First-principles data

VMnB2 (Amm2)
functional: DFT (r2SCAN)
remark: metallic, and in good metals electrons carry most of the heat
Pugh's ductility index (B/G): 1.11
speed of longitudinal sound waves: 9.19 km s⁻¹
S-wave velocity V_S: 5.88 km s⁻¹
mean sound speed: 6.46 km s⁻¹
Debye characteristic temperature: 932 K
minimum lattice contribution to the thermal conductivity: 2.7 W m-1 K-1

Y2AsSe (P4/mmm)
functional: DFT (r2SCAN)
remark: metallic, and in good metals electrons carry most of the heat
Pugh's ductility index (B/G): 1.54
speed of longitudinal sound waves: 5.26 km s⁻¹
S-wave velocity V_S: 3.11 km s⁻¹
mean sound speed: 3.44 km s⁻¹
Debye characteristic temperature: 354 K
minimum lattice contribution to the thermal conductivity: 0.76 W m-1 K-1

LaMg2Ga4 (Immm)
functional: DFT (r2SCAN)
remark: metallic, and in good metals electrons carry most of the heat
Pugh's ductility index (B/G): 1.65
speed of longitudinal sound waves: 4.68 km s⁻¹
S-wave velocity V_S: 2.71 km s⁻¹
mean sound speed: 3.01 km s⁻¹
Debye characteristic temperature: 321 K
minimum lattice contribution to the thermal conductivity: 0.72 W m-1 K-1

Pb(N3)Br (Pnma)
functional: DFT (r2SCAN)
Pugh's ductility index (B/G): 1.78
speed of longitudinal sound waves: 2.93 km s⁻¹
S-wave velocity V_S: 1.66 km s⁻¹
mean sound speed: 1.84 km s⁻¹
Debye characteristic temperature: 205 K
minimum lattice contribution to the thermal conductivity: 0.49 W m-1 K-1

Sc4Ru5Ga (P4/mmm)
functional: DFT (r2SCAN)
remark: metallic, and in good metals electrons carry most of the heat
Pugh's ductility index (B/G): 2.38
speed of longitudinal sound waves: 5.62 km s⁻¹
S-wave velocity V_S: 2.92 km s⁻¹
mean sound speed: 3.26 km s⁻¹
Debye characteristic temperature: 388 K
minimum lattice contribution to the thermal conductivity: 1.0 W m-1 K-1

Mo2RhPd (P4/mmm)
functional: DFT (r2SCAN)
remark: metallic, and in good metals electrons carry most of the heat
Pugh's ductility index (B/G): 2.04
speed of longitudinal sound waves: 6.25 km s⁻¹
S-wave velocity V_S: 3.40 km s⁻¹
mean sound speed: 3.80 km s⁻¹
Debye characteristic temperature: 461 K
minimum lattice contribution to the thermal conductivity: 1.2 W m-1 K-1

spinel CoRh2O4
functional: r2SCAN+U
Pugh's ductility index (B/G): 3.27
speed of longitudinal sound waves: 6.34 km s⁻¹
S-wave velocity V_S: 2.95 km s⁻¹
mean sound speed: 3.33 km s⁻¹
Debye characteristic temperature: 444 K
minimum lattice contribution to the thermal conductivity: 1.4 W m-1 K-1

SrPd2InGa (P4/nmm)
functional: DFT (r2SCAN)
remark: metallic, and in good metals electrons carry most of the heat
Pugh's ductility index (B/G): 3.79
speed of longitudinal sound waves: 3.84 km s⁻¹
S-wave velocity V_S: 1.70 km s⁻¹
mean sound speed: 1.91 km s⁻¹
Debye characteristic temperature: 205 K
minimum lattice contribution to the thermal conductivity: 0.52 W m-1 K-1

La2Cu2As3O (P21/m)
functional: DFT (r2SCAN)
remark: metallic, and in good metals electrons carry most of the heat
Pugh's ductility index (B/G): 2.51
speed of longitudinal sound waves: 4.31 km s⁻¹
S-wave velocity V_S: 2.20 km s⁻¹
mean sound speed: 2.47 km s⁻¹
Debye characteristic temperature: 272 K
minimum lattice contribution to the thermal conductivity: 0.67 W m-1 K-1

NaGaPH (P3m1)
functional: DFT (r2SCAN)
Pugh's ductility index (B/G): 1.37
speed of longitudinal sound waves: 5.17 km s⁻¹
S-wave velocity V_S: 3.14 km s⁻¹
mean sound speed: 3.47 km s⁻¹
Debye characteristic temperature: 400 K
minimum lattice contribution to the thermal conductivity: 0.95 W m-1 K-1

Sr3Al2P4 (Pnnm)
functional: r2SCAN+rVV10
Pugh's ductility index (B/G): 1.53
speed of longitudinal sound waves: 5.57 km s⁻¹
S-wave velocity V_S: 3.30 km s⁻¹
mean sound speed: 3.65 km s⁻¹
Debye characteristic temperature: 372 K
minimum lattice contribution to the thermal conductivity: 0.79 W m-1 K-1

Ca2Ni4Ge3Sb (P-4m2)
functional: DFT (r2SCAN)
remark: metallic, and in good metals electrons carry most of the heat
Pugh's ductility index (B/G): 2.60
speed of longitudinal sound waves: 4.92 km s⁻¹
S-wave velocity V_S: 2.48 km s⁻¹
mean sound speed: 2.78 km s⁻¹
Debye characteristic temperature: 322 K
minimum lattice contribution to the thermal conductivity: 0.83 W m-1 K-1

Ta2Nb3O12 (Pbcn)
functional: DFT (r2SCAN)
remark: metallic, and in good metals electrons carry most of the heat
Pugh's ductility index (B/G): 2.43
speed of longitudinal sound waves: 4.91 km s⁻¹
S-wave velocity V_S: 2.53 km s⁻¹
mean sound speed: 2.83 km s⁻¹
Debye characteristic temperature: 321 K
minimum lattice contribution to the thermal conductivity: 0.80 W m-1 K-1

Mg2VWO6 (P1)
functional: r2SCAN+U
Pugh's ductility index (B/G): 1.96
speed of longitudinal sound waves: 7.27 km s⁻¹
S-wave velocity V_S: 4.01 km s⁻¹
mean sound speed: 4.46 km s⁻¹
Debye characteristic temperature: 607 K
minimum lattice contribution to the thermal conductivity: 1.8 W m-1 K-1

Ca2YZn2 (P4/mbm)
functional: DFT (r2SCAN)
remark: metallic, and in good metals electrons carry most of the heat
Pugh's ductility index (B/G): 1.81
speed of longitudinal sound waves: 4.25 km s⁻¹
S-wave velocity V_S: 2.40 km s⁻¹
mean sound speed: 2.67 km s⁻¹
Debye characteristic temperature: 264 K
minimum lattice contribution to the thermal conductivity: 0.55 W m-1 K-1

Ni2InSe2S (Cc)
functional: DFT (r2SCAN)
Pugh's ductility index (B/G): 2.59
speed of longitudinal sound waves: 4.14 km s⁻¹
S-wave velocity V_S: 2.09 km s⁻¹
mean sound speed: 2.34 km s⁻¹
Debye characteristic temperature: 252 K
minimum lattice contribution to the thermal conductivity: 0.60 W m-1 K-1